Calculated properties

1. 3C-carborundum (space group F$\bar{4}$3m, cubic), silicon-on-carbon antisite defect, 3C polytype, charge +1, spin 1/2, about Cs symmetry, nucleus: C with 4 Si at 1.88 to 1.90 Å, 3.1 Å from the atom with the most spin, mean of 2 alike: DD-PBE0 on HSE06 geometries isotropic ¹³C hyperfine coupling a 6.12 MHz, axial ¹³C hyperfine coupling b (A∥ = a + 2b) 5.17 MHz, net spin on the atom (in its Voronoi cell) 0.047 electrons